r2SCAN+rVV10 predicts that the reaction In-O + HCl → In-Cl + H-O of one molecule with one In-O bond in amorphous phase of In2O3 (one representative bond of length 2.24 Å between the attacked In (bound to 6 O) and the departing O (bound to 4 In, at 90°, 110° and 167° to the bond)) (remark: this method missed its lab check on reaction energies; a learned potential made the glass; other bonds change too; the search is unsure in glasses with a metal; the molecule falls apart with no barrier; includes a lasting rearrangement of the glass) has a free energy of reaction (each gas at 1 bar, 25 °C) of 1.96 eV, a free energy of reaction (each gas at 1 bar, 400 °C) of 2.60 eV and a free energy of reaction (each gas at 1 bar, 900 °C) of 3.42 eV.
r2SCAN+rVV10 gives the reaction B-O + H2 → B-H + H-O of one molecule with one B-O bond in borosilicate glass with four B to 15 Si (modelled as Si30B8O72) (at one 1.36 Å bond picked as typical, with the attacked B bonded to 3 O, and the leaving O to 1 B and 1 Si at an angle of 125° to the bond) (remark: this method missed its lab check on reaction energies; the glass is a bond-switching model; the attacked bond doesn't fully break) a free energy of reaction (each gas at 1 bar, 25 °C) of 1.48 eV, a free energy of reaction (each gas at 1 bar, 400 °C) of 1.97 eV and a free energy of reaction (each gas at 1 bar, 900 °C) of 2.63 eV.
r2SCAN+rVV10 predicts that the reaction Al-O + HCl → Al-Cl + H-O of one molecule with one Al-O bond in amorphous phase of Al2SiO5 (one typical site: 1.81 Å bond, attacked Al with 4 O neighbors, leaving O with 1 Si and 2 Al neighbors, angles to the bond 112° and 122°) (remark: this method missed its lab check on reaction energies; a learned potential made the glass; other bonds change too; the search is unsure in glasses with a metal) has a free energy of reaction (each gas at 1 bar, 25 °C) of 1.87 eV, a free energy of reaction (each gas at 1 bar, 400 °C) of 2.46 eV and a free energy of reaction (each gas at 1 bar, 900 °C) of 3.23 eV.
r2SCAN+rVV10 predicts that the reaction Si-OH + HBr → Si-Br + H2O of one molecule with one Si-OH bond in SiO2 (amorphous, Si:OH = 6:1, model formula Si36O75H6) (for cleavage of one typical Si–O bond of length 1.61 Å, Si center bound to 4 O, departing O bound to 1 H and 1 Si, Si–O–H angle 120°) (remark: this method missed its lab check on reaction energies; the glass is a bond-switching model) has a free energy of reaction (each gas at 1 bar, with the by-product removed to the gas, 25 °C) of 0.50 eV, a free energy of reaction (each gas at 1 bar, with the by-product removed to the gas, 400 °C) of 0.49 eV and a free energy of reaction (each gas at 1 bar, with the by-product removed to the gas, 900 °C) of 0.49 eV.
r2SCAN+rVV10 gives the reaction Ge-Ge + HCl → Ge-Cl + H-Ge of one molecule with one Ge-Ge bond in amorphous GeSe (at one 2.5 Å bond picked as typical, with the attacked Ge bonded to 3 Se and 1 Ge, and the leaving Ge to 4 Ge at angles of 82°, 107° and 112° to the bond) (remark: this method missed its lab check on reaction energies; a learned potential made the glass) a free energy of reaction (each gas at 1 bar, 25 °C) of 0.60 eV, a free energy of reaction (each gas at 1 bar, 400 °C) of 1.19 eV and a free energy of reaction (each gas at 1 bar, 900 °C) of 1.93 eV.
r2SCAN+rVV10 predicts that the reaction Sn-O + NH3 → Sn-NH2 + H-O of one molecule with one Sn-O bond in amorphous phase of SnO2 (one representative bond of length 2.12 Å between the attacked Sn (bound to 6 O) and the departing O (bound to 4 Sn, at 95°, 100° and 117° to the bond)) (remark: this method missed its lab check on reaction energies; a learned potential made the glass; other bonds change too; the search is unsure in glasses with a metal) has a free energy of reaction (each gas at 1 bar, 25 °C) of 2.69 eV, a free energy of reaction (each gas at 1 bar, 400 °C) of 3.35 eV and a free energy of reaction (each gas at 1 bar, 900 °C) of 4.21 eV.
r2SCAN+rVV10 gives the reaction Sr-O + H2 → Sr-H + H-O of one molecule with one Sr-O bond in amorphous phase of SrTiO3 (one reaction site selected for a low transition state, bond length 2.54 Å, 7 O on the attacked Sr, 1 Ti and 3 Sr on the leaving O, angles to that bond at O of 100°, 104° and 146°) (remark: this method missed its lab check on reaction energies; a learned potential made the glass; other bonds change too; the search is unsure in glasses with a metal; reducing the cations instead may be far more favourable; the attacked bond doesn't fully break) a free energy of reaction (each gas at 1 bar, 25 °C) of 0.68 eV, a free energy of reaction (each gas at 1 bar, 400 °C) of 1.17 eV and a free energy of reaction (each gas at 1 bar, 900 °C) of 1.82 eV.
r2SCAN+rVV10 predicts that the reaction W-O + HF → W-F + H-O of one molecule with one W-O bond in amorphous phase of WO3 (attack at the W of one WO6 unit, 1.94 Å bond taken as typical, leaving O shared by 2 W with a bridging angle of 121°) (remark: this method missed its lab check on reaction energies; a learned potential made the glass; its cells are open ones, with large voids; the search is unsure in glasses with a metal; the attacked bond doesn't fully break) has a free energy of reaction (each gas at 1 bar, 25 °C) of 0.75 eV, a free energy of reaction (each gas at 1 bar, 400 °C) of 1.33 eV and a free energy of reaction (each gas at 1 bar, 900 °C) of 2.08 eV.